Simulation summary

- amorphous Al$_2$O$_3$ with 7.2×10¹⁴ F atoms/cm², reaction Al* + 3 F* + 3 HI(g) → Al vacancy + AlI3(g) + 3 HF(g) at a top Al atom (originally bonded to 2 O and 2 F), 1.11 nm² cell: HSE06-D3(BJ)//r2SCAN+rVV10 (remark: r2SCAN+rVV10 missed its lab check on which materials etch; one patch of a glass that a learned potential made; the surface is metastable, as it has a lower form) overall reaction energy per atom removed 3.77 eV
- monoclinic HfO$_2$, Co$_{i}$ defect, charge 0, spin 1/2, about C1 symmetry, nucleus: Co with 4 O at 1.92 to 2.16 Å and 5 Hf at 2.60 to 2.75 Å, part of the defect and with the most spin: r2SCAN on HSE06 geometries (remark: transition-metal guests' couplings missed their lab check; the orbital term is left out, and may be large; in a test radical the isotropic part was over 25% off the all-electron value) isotropic ⁵⁹Co hyperfine coupling a -240 MHz, axial ⁵⁹Co hyperfine coupling b (A∥ = a + 2b) 97.1 MHz
- SiO$_2$/Si(001), added F atom (bonded to 1 Si at 1.58 Å; 2.7 Å into the amorphous SiO2 from the interface) at a Si dangling bond (backed by three O) with added F (charge 0; 2.9 Å into the amorphous SiO2 from the interface) in a stack: r2SCAN ΔSCF on HSE06 geometries (remark: atoms' shifts narrowly missed their lab check; one small model of the interface) core-level F 1s binding energy (from the valence band maximum of Si, calibrated to one measured line) 686.99 eV
- amorphous mixed oxide of indium, gallium and zinc in the atomic proportions 2:1:1, In atom (bonded to 5 O at 2.06 to 2.19 Å), defect-free, quenched sample 2: LAK on r2SCAN geometries (remark: such values missed their lab check, which had only other elements; a learned potential made the glass) quadrupole coupling C_Q of ¹¹⁵In -184 MHz
- amorphous InGaZnO4, In atom (bonded to 5 O; 3.55 Å from the defect) at an O vacancy holding one H (charge -1; as H on metal; the missing O was bonded to 2 In, 1 Ga and 1 Zn; nearest metals In at 2.1 Å, Ga at 2.1 Å, Zn at 2.2 Å, In at 2.3 Å and Zn at 3.3 Å): DFT-r2SCAN (remark: such values missed their lab check, which had only other elements; a learned potential made the glass; it may ionize in a larger cell; metals trap two of the electrons, and in HSE06 such forms are almost never as stable as charge +1; the sign means little, as η is near 1) quadrupole coupling C_Q of ¹¹⁵In 213 MHz, field-gradient asymmetry η 0.98
- gas-phase dissociative ionization e⁻ + Nb(NtBu)(OH) → Nb(OH) + NtBu⁺ (rearranged) + 2 e⁻: r2SCAN-D4//ωB97X-D3(BJ) (remark: not checked against measurements; a ground state's spin is unsure) thermochemical threshold energy at 0 K 11.08 eV
- hydrolytic scission of the Si–Si bond of the silicon model cluster Si(SiH$_3$)F$_2$-SiH$_3$ in water with F⁻ assistance, 3 further explicit waters, etchant at 1 mol/L, associative path: LC-ωPBE-D3(BJ)/SMD//B3LYP-D4 (remark: this method missed its lab check; the change with temperature is unreliable) log10 of the Eyring rate per bond in s⁻¹ (80 °C, 1 mol/L of etchant) 0.4
- polar orthorhombic (Pca21) ZrO2 with Y on 6.25% of the cation sites and compensating vacancies on 1.56% of the O sites, (111) film at -1% biaxial strain, one quasi-random Zr30Y2O63 cell, lowest unconstrained path found for polarization reversal in 32 formula units: DFT-r2SCAN (remark: not checked against measurements) switching barrier 28.4 meV per formula unit
- clean Ru(0001), band of the in-plane vibration of H bonded to three Ru (the higher in wavenumber of 2 such; one mode per cell) at the reacting site before the step NMe2* + H* → HNMe2 (earlier: HNMe2 dissociates at a bond to H), 1.0 nm² cell: r2SCAN+rVV10 (remark: not checked against measurements) infrared intensity (per cell, field normal to the surface) 0.1 km/mol
- the reaction SiH2I2* → SiH2I* + I* on Si-terminated MnP-type RhSi(011) (axes b < a < c): rev-vdW-DF2 (remark: not checked against measurements) reaction energy (each species adsorbed separately) -1.65 eV
- amorphous In-Zn oxide (In:Zn = 2:1), O atom (bonded to 4 In at 2.11 to 2.22 Å), defect-free, quenched sample 2: r2SCAN with semicore states (remark: such values missed their lab check; a learned potential made the glass) quadrupole coupling C_Q of ¹⁷O -2.37 MHz
- Gd-doped monoclinic Hf$_{0.5}$Zr$_{0.5}$O$_2$ (P21/c) with Gd on 6.25% of cation sites and charge-compensating vacancies on 1.56% of O sites, clamped to the polar phase's (001) plane at 0% biaxial strain, in its own lowest orientation, one quasi-random Hf15Zr15Gd2O63 cell: r2SCAN+rVV10 (remark: not checked against measurements) shortest edge of the pseudocubic cell 5.058 Å, middle edge of the pseudocubic cell 5.269 Å, longest edge of the pseudocubic cell 5.301 Å
- the gas-phase dissociative ionization e⁻ + Nb(NtBu)Cl3 → Nb(NtBu)Cl2⁺ + Cl + 2 e⁻: r2SCAN-D4//ωB97X-D3(BJ) (remark: not checked against measurements) thermochemical threshold energy at 0 K 12.15 eV
- NH$_2$/NH-terminated β-Si$_3$N$_4$(0001) (6.0 NH$_2$ nm⁻², 6.0 NH nm⁻²), reaction N-H* + AlCl3 → N-AlCl2* + HCl (first ligand exchange), 1.50 nm² cell: r2SCAN+rVV10 (remark: this method missed its lab check on barriers; the saddle may be that of another motion) activation barrier (from the adsorbed state) 1.41 eV, transition-state energy (relative to the separated reactants) -0.98 eV, reverse barrier (from an intermediate) 0.26 eV, overall barrier (largest rise from any state to a later one, desorption included) 1.78 eV
- rock-salt MgO, Gd$_{Mg}$ defect, charge +1: DFT-r2SCAN on-site force constant of Gd (in any direction) 24.0 eV/Å²
- isolated slab of 4 cation layers cleaved from bulk α-Ga$_2$O$_3$ (corundum, R-3c) along the (11-20) plane, indexed on a 5.0 × 5.0 × 13.4 Å cell, bare: r2SCAN+rVV10 (remark: not checked against measurements; it may have no barrier to the lower form; only metastable) mean cation Bader charge in cation layer 1 (counted from the face with the higher vacuum level) 1.91 e, mean cation Bader charge in cation layer 2 (counted from the face with the higher vacuum level) 1.97 e, mean cation Bader charge in cation layer 3 (counted from the face with the higher vacuum level) 1.97 e, mean cation Bader charge in cation layer 4 (counted from the face with the higher vacuum level) 1.91 e
- gaseous CFCl, name: chlorofluoromethylene: CCSD(T)//ωB97X-D3(BJ) (remark: not checked against measurements) vertical electron affinity 0.49 eV, anion vertical detachment energy 1.52 eV
- C11b WSi$_2$ with Ti substituted on Si sites at the (114)[1-10] symmetric tilt grain boundary, one solute atom per 0.82 nm²: RPBE (remark: not checked against measurements) segregation energy from a substitutional site in bulk WSi2 (negative if bound) (most stable site) -1.37 eV
- the aqueous equilibrium [Fe(H2O)6]³⁺ + SO3²⁻ ⇌ [Fe(SO3)(H2O)5]⁺ + H2O, ligand, in any protonation state: sulfite: r2SCAN-D4/SMD//B3LYP-D4 with 12 explicit outer waters (remark: the same calculation in ωB97M-V/SMD missed its lab check; the method's mean absolute error on like measurements is 1.9 log units) log10 of the binding constant at 25 °C 11.6
- amorphous SiO$_2$ with 4.1×10¹⁴ OH/cm², reaction [C11H19O2]* + Hf(NMe2)4 → NMe2* + [C11H19O2]Hf(NMe2)3* (Hf(NMe2)4 = tetrakis(dimethylamido)hafnium) at a full inhibitor layer of 2,2,6,6-tetramethyl-3,5-heptanedione (enol) (bound by Hthd + OH* → C11H19O2* + H2O; 1.4 per nm²), less one molecule per cell,, 1.45 nm² cell, gas at 10 Pa: transition-state theory on optB88-vdW//r2SCAN+rVV10 (remark: not checked against measurements; from a constrained structure, not a true saddle; one patch of a glass that a learned potential made; the slab has a lower form; with estimated vibrations) log10 of the rate constant of the reaction from the adsorbed state in s⁻¹ (250 °C) -7.9
- Mg-substituted rutile TiO$_2$ (8-f.u. supercell, 1 Mg_Ti, 1 oxygen vacancy), lowest arrangement found, (001) film at -2% biaxial strain, space group Cm, the ideal rutile cell's axes a ≤ b: DFT (LDA) (remark: the same calculation in PBEsol on the r2SCAN+rVV10 structure missed its lab check) optical permittivity along a 6.25, optical permittivity along b 6.25, optical permittivity along c 6.92
- gas-phase dissociative ionization e⁻ + InH2(NMe2) → InH2 + NMe2⁺ + 2 e⁻: B2GP-PLYP-D3(BJ)//ωB97X-D3(BJ) (remark: not checked against measurements; a ground state's spin is unsure; the ion is taken intact, though it has a lower isomer) thermochemical threshold energy at 0 K 11.59 eV
- strontium-doped tetragonal HfO$_2$ (space group P42/nmc) with Sr on 6.25% of its cation sites and compensating vacancies on 3.12% of its O sites, stress-free, one quasi-random Hf30Sr2O62 cell: r2SCAN+rVV10 (remark: the tetragonal cell is distorted, and is tetragonal only on average) mean Born effective charge of Sr 2.60 e, mean Born effective charge of Hf 5.19 e, mean Born effective charge of O -2.59 e
- fluorine-doped silicate glass (SiOF) with 7 at% F (Si$_{36}$F$_8$O$_{68}$ supercell), reaction Si-O + NH3 → Si-NH2 + H-O of one molecule with one Si-O bond, at one 1.63 Å bond picked for a low transition state and for a low product, with the attacked Si bonded to 4 O, and the leaving O to 2 Si at an angle of 123° to the bond: PBE0-D3(BJ) on r2SCAN+rVV10 geometries (remark: barely checked against measurements; the glass is a bond-switching model; probably about 0.2 eV too low, to judge by coupled cluster on molecules) transition-state energy (relative to the free gas and the empty glass) 0.39 eV